DFT results

[DFT (r2SCAN)] Hf₂O (No. 164): Debye characteristic temperature from elastic data = 386.5 K